Calculated properties

Compound  Space group  System  Theory  Result
Pt2Pd  I4/mmm  neutral Pt vacancy, 27-atom cell  r2SCAN-L  density of states within about 0.4 eV of the Fermi level 1.508 states/eV per atom
trigonal YPdTl  #157  Au_Tl, sublattice concentration 1/9  rev-vdW-DF2  density of states within about 0.4 eV of the Fermi level 0.628 states/eV per atom
monoclinic V11Ir  #12  -  DFT-HSE06  density of states within about 0.4 eV of the Fermi level 0.935 states/eV per atom
La2Co2GeSi  P4mm  -  DFT (LDA)  density of states within about 0.4 eV of the Fermi level 0.824 states/eV per atom; spin polarisation near the Fermi level 3.36 %; largest spin moment on one atom 0.447 μB
tetragonal Sr2CaTcO6  #87  -  HSE12s+SOC  density of states within about 0.4 eV of the Fermi level 0.256 states/eV per atom
Fe2B2O5  P-1  Ge substituting for B (site 1 of 2), 1 in 8  DFT-PBEsol  density of states within about 0.4 eV of the Fermi level 0.300 states/eV per atom; spin polarisation near the Fermi level -96.02 %; net spin moment of the cell 33 μB; largest spin moment on one atom 3.534 μB
tetragonal PtAl4Si  #123  neutral Pt_Al, 24-atom supercell  DFT-PBEsol  density of states within about 0.4 eV of the Fermi level 0.312 states/eV per atom
Nb3Au  Pm-3n  La substituting for Nb, 8.33% La  DFT-PBEsol  density of states within about 0.4 eV of the Fermi level 1.024 states/eV per atom